DFT results

| compound | method | remark | result |
|---|---|---|---|
| a-Zn0.73Hf0.19In0.08O1.23 | r2SCAN+rVV10 | a learned potential made the glass | amorphous limit of thermal conductivity (Cahill–Pohl) at 300 K 0.87 W/(m K); κ_min (Cahill-Pohl, high-T limit) 0.96 W/(m K); longitudinal acoustic velocity 4.69 km/s; vT 2.28 km/s |
| amorphous Ge48Se40Te12 | r2SCAN+rVV10 | a learned potential made the glass | specific mass 4.89 g/cc |
| a-In2O3–ZnO (71 mol% In2O3, 29 mol% ZnO) | r2SCAN+rVV10 | a learned potential made the glass | specific mass 6.79 g/cc |
| a-Hf0.69Sr0.31O1.69 | r2SCAN+rVV10 | a learned potential made the glass; this method failed its lab check; its conductivities tend to be low | Allen-Feldman thermal conductivity at 100 K 0.377 W/(m K); Allen-Feldman thermal conductivity at 150 K 0.498 W/(m K); Allen-Feldman thermal conductivity at 200 K 0.586 W/(m K); Allen-Feldman thermal conductivity at 250 K 0.648 W/(m K); Allen-Feldman thermal conductivity at 400 K 0.746 W/(m K); Allen-Feldman thermal conductivity at 500 K 0.775 W/(m K) |